Simulation summary

Task: estimate the DFT (r2SCAN) result for ScLaInAlO6 (R3) (remark: doubtful: it includes the strain energy of another functional's geometry).
Answer: formation energy -3.17 eV/atom

Task: estimate the SevenNet-0 (machine-learned potential) result for Ta5MoC6 (C2/m).
Answer: formation energy -0.52 eV/atom

Task: estimate the DFT (PBEsol) result for Zn2Bi (I41/amd).
Answer: formation energy 0.17 eV/atom

Q: What does PBEsol+D3 give for ordered Ge0.5Si0.5O2 (Cm) (Cm chemical order, 50% hetero-pairs) (remark: doubtful: it includes the strain energy of another functional's geometry)?
A: The formation energy is -2.08 eV/atom.

Q: What does DFT-LDA give for Ni4TiSiO8 (F-43m) (remark: doubtful: it includes the strain energy of another functional's geometry)?
A: The formation energy is -1.94 eV/atom.

Q: What does PBE+U give for SrDy2MnO5 (P4/mbm)?
A: The formation energy is -3.21 eV/atom.

Task: estimate the PBE+U result for EuPrAg5Si (Cmcm).
Answer: formation energy -0.25 eV/atom

Task: estimate the DFT (PBE) result for Sc2La (Fd-3m).
Answer: formation energy 0.27 eV/atom

Q: What does r2SCAN+D4 give for AgTlSe2 (I-4m2)?
A: The formation energy is -0.03 eV/atom.

Q: What does DFT (PBE) give for perovskite Sc3AlN (remark: doubtful: it includes the strain energy of another functional's geometry)?
A: The formation energy is -1.07 eV/atom.

Task: estimate the DFT (PBE) result for K2SnBr3I3 (Fmm2).
Answer: formation energy -1.12 eV/atom

Task: estimate the DFT (PBEsol) result for CrMoN2 (P-3m1) (remark: doubtful: it includes the strain energy of another functional's geometry).
Answer: formation energy -0.85 eV/atom